Computed values

cobalt nitride Co2N [Pnnm] | DFT-LDA (remark: without LO-TO splitting) | maximum zone-center phonon frequency (no LO-TO splitting) 669 cm^-1
Ge1 Ni2 Ru2 Si3 Sr2 [C2], (001) in-plane biaxial strain of -1.5% | GGA-PBEsol | V/N 16.7 Å³/atom
cobalt aluminum silicide CoAlSi [P21/m], at p = 6 GPa | MACE-MPA-0 (machine-learned potential) | lowest zone-centre optic mode frequency (negative when imaginary) 174.1 cm^-1
intermetallic CaRu2Al3 [P4/mmm] | DFT-LDA | density of electronic states g(E) within roughly 0.2 eV on either side of the Fermi level 0.593 states/eV per atom
intermetallic ScAlGa [Cmcm] | HSE06 hybrid DFT | B0 88 GPa
intermetallic SrNi2Ga3 [P6/mmm] | LAK | density of electronic states g(E) within roughly 0.2 eV on either side of the Fermi level 0.708 states/eV per atom
ordered In0.25Ga0.75P [P3m1] | GGA-PBEsol (remark: doubtful) | lattice contribution to the c-axis thermal conductivity at room temperature 29.73 W/mK
Mo3Au2 [I4/mmm], on the lattice of Ta3Au2 | r2SCAN meta-GGA | density of electronic states g(E) within roughly 0.2 eV on either side of the Fermi level 0.638 states/eV per atom
intermetallic VAu3 [R-3m] | PBEsol+DMFT | long-time d-shell moment in the paramagnet (maximum over sites) 3.312 μB | largest instantaneous d-electron local moment 3.473 μB
C1 Mn8 N1 [Fm-3m] | SevenNet-l3i5 (machine-learned potential) | polycrystalline longitudinal sound velocity 5.637 km/s | polycrystalline transverse sound velocity 3.176 km/s | Debye temperature ΘD from the average sound velocity 473.9 K
Sr2RuH6 [Fm-3m] | r2SCAN meta-GGA (remark: without LO-TO splitting) | maximum zone-center phonon frequency (no LO-TO splitting) 1788 cm^-1
As1 Ga1 In1 P1 [R3m] | HSE06 hybrid DFT | V/N 24.3 Å³/atom
B2 MnPd, (001) in-plane biaxial strain of -1.2% | r2SCAN meta-GGA (remark: not the ground state) | density of electronic states g(E) within roughly 0.2 eV on either side of the Fermi level 0.452 states/eV per atom | spin polarisation of the electronic states near the Fermi level -38.01 % | largest local spin magnetic moment μ_spin 4.256 μB | average in-plane stress (σxx + σyy)/2 (tensile > 0) 1.589 GPa; vs experiment: unstrained MnPd (P4/mmm): ordered moment = 4.4 μB (for Mn, neutron diffraction)
MgZnSeTe [Cc] | HSE06 hybrid DFT (remark: doubtful: it includes the strain energy of another functional's geometry) | ΔH_mix relative to Zn2SeTe (I-42d) and Mg2SeTe (I-42d) 8.074 meV/atom
intermetallic IrNi [Pmmn], same cell size and shape as IrRh | HSE06 hybrid DFT | density of electronic states g(E) within roughly 0.2 eV on either side of the Fermi level 0.717 states/eV per atom | Fermi-surface average of vF 3.981 10⁵ m/s
Ge1 Mg2 P4 Pb1 [I-4] | r2SCAN meta-GGA | density 3.878 g/cm3 | ⟨dNN⟩ 2.423 Å | lattice parameter a 5.854 Å | lattice constant c 11.30 Å | average P-site bond length (4 nearest neighbors) 2.510 Å
BaBi2Se4 [R-3m] | vdW-DF3-opt1 | V/N 30.1 Å³/atom
Al5 In1 P3 Sb3 [P3m1] | PET-MAD-S 1.6 (machine-learned potential) | Voigt–Reuss–Hill shear modulus 30.93 GPa | E_VRH 79.35 GPa | elastic constant C11 102.1 GPa | elastic constant C12 38.32 GPa | elastic constant C13 35.72 GPa | elastic constant C33 126.2 GPa
Cd1 Hg1 Se1 Te1 [Pm], +1.6% [001] uniaxial strain, lateral dimensions fixed | Stillinger-Weber (force field) | elastic strain energy 1.847 meV/atom | applied uniaxial stress (σ > 0 for tension) 1.185 GPa
Cs1 H6 Ir1 K1 Rb1 [F-43m] | GGA-PBEsol (remark: doubtful) | hole effective mass (harmonic mean over directions) 9.230 mₑ
rhodium silver antimonide Rh3Ag2Sb [P-3m1], (0001) in-plane biaxial strain of -2.4% | HSE06 hybrid DFT | calculated band gap 0.00 eV
ordered Zn0.25Cd0.75Se [P-43m] | DFT-LDA (remark: doubtful: it includes the strain energy of another functional's geometry) | formation energy per atom -0.56 eV per atom
calcite-type GaBO3 | TM | formation energy per atom -2.21 eV per atom
strontium manganese copper phosphide SrMnCuP2 [I-4m2] | PET-OMat-S (machine-learned potential) (remark: not the ground state) | elastic constant C44 29.68 GPa | VRH Poisson's ratio 0.278 | polycrystalline longitudinal sound velocity 4.607 km/s | polycrystalline transverse sound velocity 2.553 km/s | Debye temperature ΘD from the average sound velocity 321.1 K